1. Li6Cd5Se6S2 (#115): DFT (r2SCAN) formation energy per atom -1.1 eV/atom
2. K2NaCoCl6 (I4/m): hybrid DFT (HSE06) calculated minimum direct band gap 3.23 eV